The (001) facet of tetragonal Ru₂CoAl₂ (I4/mmm, No. 139) (thickness t = 7.0 Å) was studied in HSE06, where its density of states within about 0.2 eV of the Fermi level equals 0.163 states/eV per atom, its spin polarisation near the Fermi level equals 37.67 % and its largest spin moment on one atom equals 2.438 μB.
Neutral oxygen at an interstitial site in trigonal NaFeAlH₆ (P312, No. 149) (simulation box of 72 atoms) was studied in PBEsol (remark: doubtful: the cell's symmetry or starting geometry may have kept it from a lower structure), where its largest spin moment on one atom equals 0.263 μB.
Within PET-OMAD-S+D3(BJ) (machine-learned potential), In2Sb2S3Te3 (R3m) is found to have an elastic constant C44 of 22.80 GPa and a Poisson's ratio (Hill average) of 0.311.
A sheet of NbPtSeSTe2 was studied in r2SCAN (remark: doubtful), where its work function equals 4.6 eV.
Within MACE-MPA-0 (machine-learned potential), the (100) surface of BaCuSn3 (I4mm) (4.9 Å film) is found to have a surface energy of 0.4 J/m2.
Within PBEsol, tin incorporated on the arsenic sublattice (site 1 of 3) in orthorhombic Al₆PAs₅ (C222, No. 21) (1 out of 10) (remark: doubtful) is found to have a net spin moment of the cell of 0.183 μB and a largest spin moment on one atom of 0.037 μB.
Within r2SCAN+rVV10, the (112̄0) facet of rhombohedral KTaO₃ (potassium metatantalate) (R3̄, No. 148) (thickness t = 10.9 Å) is found to have an electron affinity of 2.0 eV.
Hf5Te6Se2 (C2/m) was studied in r2SCAN, where its density equals 8.289 g/cm³, its mean distance to the nearest neighbour equals 2.764 Å, its lattice constant a equals 13.25 Å, its lattice constant b equals 7.996 Å, its lattice constant c equals 9.460 Å and its β of the conventional cell equals 133.5 °.
Ni3Zn (Pm-3m) was studied in BEEF-vdW, where its magnetic moment equals 0.3 μB/atom.
In experiments on Mg2GeO4 (spinel, Fd-3m), the optical gap is 5.1 eV (film, spectroscopic ellipsometry). The (010) surface of Mg2GeO4 (Pbam) (9.0 Å film) was studied in TASK, where its calculated smallest direct gap equals 5.256 eV.
Within PBEsol, hexagonal ScFeSi (P6̄2m, No. 189) is found to have a formation energy of -0.7 eV/atom.
Within HSE06, the (100) facet of tetragonal Cu₂CdGeS₄ (copper cadmium germanium sulfide) (I4̄2m, No. 121) (thickness t = 8.2 Å) is found to have an electron affinity of 5.0 eV.
The (010) surface of SbGaS2Te (Cc) (18.6 Å film) was studied in PBEsol, where its calculated smallest direct gap equals 1.011 eV.
Within HSE06, the (001) facet of tetragonal FeCo₄Ni₄ (I4/mmm, No. 139) (thickness t = 3.5 Å) (remark: doubtful) is found to have a density of states within about 0.2 eV of the Fermi level of 0.219 states/eV per atom and a spin polarisation near the Fermi level of -45.17 %.
tetragonal Y₇TaIr₆Au₂ (I4/mmm, No. 139) (middle dopant pair) was studied in MS-PBEl, where its density of states within about 0.4 eV of the Fermi level equals 0.579 states/eV per atom.
A neutral tellurium vacancy defect in monoclinic Rb₂Li₂ZrTe₄ (C2, No. 5) (simulation box of 36 atoms) was studied in DD-RSH-CAM, where its calculated gap between filled and empty levels equals 1.973 eV.
The (010) facet of orthorhombic Nb₂W₂Mo (Fmm2, No. 42) (thickness t = 4.5 Å) was studied in BEEF-vdW, where its calculated band gap equals 0.0 eV.
Within r2SCAN-L, a neutral germanium vacancy defect in monoclinic Lu₂Ge₂O₇ (lutetium digermanate) (C2/m, No. 12) (33-atom supercell, referenced to the pure elements) (remark: doubtful: it includes the strain energy of another functional's geometry) is found to have a formation energy of 11.2 eV.
Tellurium incorporated on the iodine sublattice in γ-silver sulfoiodide (1 out of 9) was studied in r2SCAN, where its lattice constant a equals 6.902 Å, its lattice constant c equals 8.564 Å, its mean distance from the doped site to its 6 nearest neighbours equals 2.915 Å and its change in volume per atom equals -0.289 %.
Ti3W5O16 (P1) was studied in r2SCAN, where its volume equals 10 Å³/atom.
Within HSEsol+SOC, Zr2Pt2GaBi (I-42d) is found to have a calculated smallest direct gap of 1.114 eV and a hole mass (harmonic mean over directions) of 0.450 m_e.
cubic ordered RuGe₀.₅Si₀.₅ (Fm3̄m, No. 225) was studied in r2SCAN, where its lattice constant a equals 5.925 Å.
Within PBEsol, the (100) facet of tetragonal Pd₄Ni₅ (I4/mmm, No. 139) (thickness t = 7.8 Å) is found to have a surface energy of 2.2 J/m2.
Within PET-MAD-S 1.6 (machine-learned potential), the (010) facet of orthorhombic LaInPo₂ (Amm2, No. 38) (thickness t = 8.9 Å) is found to have a surface energy of 0.6 J/m2.